First-principles data

Task: estimate the HSE06 result for C7H8OS2 (space group Pca21).
Answer: theoretical band gap 3.6 eV

Task: estimate the r²SCAN result for intermetallic Zr5NbRu4 (space group P4/mmm).
Answer: average interband ε₂ between 800 and 2500 nm 39

Task: estimate the HSE06 result for BiFe2OsO8 (bismuth iron osmium oxide) (space group Cmmm).
Answer: theoretical band gap 0.8 eV

Task: estimate the r2SCAN+U result for CaLaCoFeO6 (space group Pc).
Answer: mean atoms-in-molecules (AIM) charge on Ca 1.61 e, mean atoms-in-molecules (AIM) charge on La 2.17 e, mean atoms-in-molecules (AIM) charge on Co 1.66 e, mean atoms-in-molecules (AIM) charge on Fe 1.92 e and mean atoms-in-molecules (AIM) charge on O -1.23 e

Q: What does r2SCAN+U shifted to the HSE06 gap give for ScTaV2O6 (scandium tantalum vanadium oxide) (space group R3)?
A: The ordinary index no at 589 nm (E ⊥ c) is 2.61 and the index of refraction for c-polarized light (589 nm) is 2.53.

Task: estimate the HSE06 result for Cs3Pm2SmTe6 (space group C2/m) (remark: 4f levels left out).
Answer: theoretical band gap 1.9 eV

Q: What does r2SCAN+rVV10 give for BaAgVTe3 (barium silver vanadium telluride) (space group P21/m)?
A: The Te 5s electron count per atom (filled states) is 1.8, the Te 5s-band center vs. EF (occupied states) is -11.01 eV, the Te 5p electron count per atom (filled states) is 4.9 and the Te 5p-band center vs. EF (occupied states) is -2.54 eV.

Q: What does r²SCAN give for intermetallic NiRu5Ga6 (space group Immm)?
A: The Ga 4p electron count per atom (filled states) is 2.0 and the Ga 4p-band center vs. EF (occupied states) is -4.07 eV.

Q: What does HSE06 give for K6HgSe4 (potassium mercury selenide) (space group P63mc)?
A: The theoretical smallest direct gap is 2.25 eV, the theoretical Eg (with SOC) is 2.17 eV and the theoretical direct gap Eg,dir with spin-orbit coupling included is 2.17 eV.

Task: estimate the r²SCAN result for RhZn2Ge (rhodium zinc germanide) (space group P63/mmc).
Answer: λ_dip (reflectance) 670 nm and reflectance at the dip 47 %

Q: What does r2SCAN+rVV10 give for C12H20CoN10O6 (space group P-1)?
A: The net magnetic moment μ is 0.1 μ_B/atom.

Q: What does r2SCAN+rVV10 give for the 119Sn Mössbauer spectrum of intermetallic In2Sn2Bi (space group I4/mmm)?
A: The δIS (Sn, rel. to CaSnO3 or SnO2) is 2.87 mm/s, the nuclear quadrupole splitting of Sn is 0.27 mm/s, the principal component of the electric field gradient at the tin site is -3.22 ×10²¹ V/m² and the Sn-site field-gradient asymmetry parameter is 0.00.

Task: estimate the r²SCAN result for La2ScMgO (lanthanum scandium magnesium oxide) (space group P4/mmm).
Answer: ħω_p 3.01 eV, √⟨v_F²⟩ 2.91 ×10⁵ m/s, interconnect figure of merit ρλ 17.2 ×10⁻¹⁶ Ω m², minimum unscreened plasma frequency 2.88 eV, ħω_p (max) 3.26 eV and ρ × λ (best axis) 16.2 ×10⁻¹⁶ Ω m²

Q: What does r²SCAN give for intermetallic ScPd2AuZn2 (space group P-3m1)?
A: The 11 component of the elastic stiffness tensor in Voigt notation is 200 GPa, the 12 component of the elastic stiffness tensor in Voigt notation is 115 GPa, the 13 component of the elastic stiffness tensor in Voigt notation is 94.3 GPa, the 33 component of the elastic stiffness tensor in Voigt notation is 202 GPa, the 44 component of the elastic stiffness tensor in Voigt notation is 24.1 GPa and the 14 component of the elastic stiffness tensor in Voigt notation is -23.0 GPa.

Task: estimate the r2SCAN+rVV10 result for RbAlTe2 (rubidium aluminum telluride) (space group I4/mcm).
Answer: average Bader volume of Rb 26.7 Å3, average Bader volume of Al 8.6 Å3 and average Bader volume of Te 49.8 Å3

Task: estimate the r²SCAN result for intermetallic Ti2NiPdSn2 (space group Pm).
Answer: shear modulus 62.8 GPa, Young's modulus 163 GPa, Poisson coefficient 0.30, crystallographic density Dx 7.50 g cm⁻³, B 134 GPa and universal elastic anisotropy index 0.03

Task: estimate the r2SCAN+rVV10 result for La7SbAs5 (space group Cmcm).
Answer: La 5d electron count per atom (filled states) 2.0, La 4f electron count per atom (filled states) 0.1, La 4f-band center vs. EF (occupied states) -2.06 eV, Sb 5s electron count per atom (filled states) 1.5, Sb 5s-band center vs. EF (occupied states) -9.28 eV and Sb 5p electron count per atom (filled states) 3.8

Q: What does r2SCAN+rVV10 shifted to the HSE06 gap give for Rb2PbThSe4 (rubidium lead thorium selenide) (space group P2/m)?
A: The theoretical energy difference ΔE (absorption onset minus band gap) is 0.87 eV, the lowest photon energy with direct absorption coefficient α_dir ≥ 10 μm⁻¹ is 3.35 eV, the linear absorption coefficient (direct transitions, 589 nm) is 0.00 per μm and the theoretical maximum power conversion efficiency of a 0.5 μm thick solar cell from direct absorption is 3.9 %.

Task: estimate the r2SCAN+rVV10 result for Ac4N3 (actinium nitride) (space group R-3m).
Answer: N(EF) with SOC 0.42 per eV per atom

Q: What does r²SCAN give for Cu3AsSe2S2 (space group C2)?
A: The interband part of Im ε(ω) at a photon energy of 3 eV is 9.6 and the interband part of Im ε(ω) at a photon energy of 5 eV is 5.4.

Task: estimate the r²SCAN result for ScMgAg (space group P-62m).
Answer: volume-normalized absorption cross section of a small nanosphere in water (400–700 nm) 28 μm²/μm³ and volume-normalized absorption cross section of a small nanosphere in water (700–1350 nm) 5.0 μm²/μm³

Q: What does r2SCAN+U give for Rb2CuCdF6 (rubidium copper cadmium fluoride) (space group Cmmm)?
A: The atomic volume is 15 Å³ per atom.

Task: estimate the r2SCAN+rVV10 result for CsAgCeBr6 (cesium silver cerium bromide) (space group P-31c).
Answer: principal component of the electric field gradient at the bromine site -9.74 ×10²¹ V/m², Br-site field-gradient asymmetry parameter 0.14, Br quadrupolar coupling magnitude 72.7 MHz and highest Br NQR frequency 36.5 MHz

Task: estimate the r2SCAN+U+rVV10 result for RbZnMnCl5 (rubidium zinc manganese chloride) (space group C2/c).
Answer: net magnetic moment μ 0.0 μ_B/atom

Q: What does r²SCAN give for intermetallic SrLa2Ga6 (space group P6/mmm)?
A: The λ_dip (reflectance) is 560 nm and the reflectance at the dip is 40 %.

Q: What does r2SCAN+rVV10 give for the 119Sn Mössbauer spectrum of intermetallic SnBi (space group I-4m2)?
A: The δIS (Sn, rel. to CaSnO3 or SnO2) is 2.75 mm/s and the nuclear quadrupole splitting of Sn is -0.01 mm/s.

Q: What does r2SCAN+rVV10 give for KNaN (potassium sodium nitride) (space group C2/m)?
A: The atomic volume is 29 Å³ per atom.

Task: estimate the r²SCAN result for intermetallic MgCo2Al (space group P4/mmm).
Answer: net magnetic moment μ 0.0 μ_B/atom

Task: estimate the r²SCAN result for intermetallic Ag3Zn2Ga6 (space group R-3m).
Answer: Ga 4p electron count per atom (filled states) 2.3 and Ga 4p-band center vs. EF (occupied states) -4.06 eV

Task: estimate the r²SCAN result for Pr2ReC2 (praseodymium rhenium carbide) (space group Pnma).
Answer: distance between the nearest rhenium and carbon atoms 1.90 Å and distance between the nearest praseodymium and carbon atoms 2.62 Å

Q: What does r²SCAN give for Y5Ge3S (space group P63/mcm)?
A: The principal component of the electric field gradient at the germanium site is 7.40 ×10²¹ V/m², the Ge-site field-gradient asymmetry parameter is 0.27, the Ge quadrupolar coupling magnitude is 35.1 MHz, the highest Ge NQR frequency is 5.81 MHz, the principal component of the electric field gradient at the sulfur site is -1.13 ×10²¹ V/m² and the S-site field-gradient asymmetry parameter is 0.00.

Task: estimate the r²SCAN result for LaPdAuAl2 (space group P4/nmm).
Answer: unscreened free-electron (Drude) plasma energy 4.31 eV, lowest of the three principal unscreened plasma energies 2.69 eV, lowest plasmon energy 12.96 eV, localised surface plasmon Q factor (−ε1/ε2) for 633 nm light 0.41, solar absorptivity of the opaque material 37 % and daylight transmittance of a 10 nm film 34 %